Computed values

When Cu5Si (P-62m) is calculated with r2SCAN, the crystallographic density Dx is 8.31 g/cm^3, the formation energy with respect to competing phases is 15 meV per atom, the E_coh is 4.08 eV atom⁻¹ and the total density of states (TDOS) at EF is 0.31 per eV per atom. In the lab, Cu5Si (cubic, P4332) shows a density of 7.9 g/cm³.
We ran PBEsol on hexagonal Hf3Nb2Al3 intermetallic (P6_3/mcm, no. 193) and found that its crystallographic density Dx is 9.04 g/cm^3, its formation energy with respect to competing phases is 24 meV per atom and its total density of states (TDOS) at EF is 0.79 per eV per atom.
When cubic rubidium cobalt fluoride (Rb3CoF6) (Fm-3m, no. 225) is calculated with r2SCAN+rVV10, the crystallographic density Dx is 4.17 g/cm^3, the formation energy with respect to competing phases is -27 meV per atom and the E_coh is 4.05 eV atom⁻¹.
When cubic perovskite BaMoO3 (Pm-3m, no. 221) is calculated with PBEsol, the crystallographic density Dx is 7.24 g/cm^3, the formation energy with respect to competing phases is -40 meV per atom and the total density of states (TDOS) at EF is 0.36 per eV per atom. In experiments on BaMoO3 (Pm-3m), the density is 7.08 g/cm³ (cubic perovskite, theoretical density).
We ran r2SCAN+rVV10 on cubic rhodium copper antimonide (Rh2CuSb) (Fm-3m, no. 225) and found that its crystallographic density Dx is 11.18 g/cm^3, its formation energy with respect to competing phases is 22 meV per atom, its E_coh is 4.92 eV atom⁻¹ and its total density of states (TDOS) at EF is 0.67 per eV per atom.
When cubic Ta3In intermetallic (Pm-3n, no. 223) is calculated with r2SCAN, the crystallographic density Dx is 14.68 g/cm^3, the formation energy with respect to competing phases is 84 meV per atom and the total density of states (TDOS) at EF is 1.59 per eV per atom.
When tetragonal zirconium tin telluride (ZrSnTe) (P4/nmm, no. 129) is calculated with r2SCAN, the crystallographic density Dx is 7.61 g/cm^3, the formation energy with respect to competing phases is -31 meV per atom, the E_coh is 4.52 eV atom⁻¹ and the total density of states (TDOS) at EF is 0.22 per eV per atom. When it is measured, the density is 7.826 g/cm³ (tetragonal, calculated from X-ray cell).
When orthorhombic barium neodymium gallium oxide (BaNdGaO4) (P2_12_12_1, no. 19) is calculated with HSEsol, the crystallographic density Dx is 6.88 g/cm^3 and the formation energy with respect to competing phases is -13 meV per atom.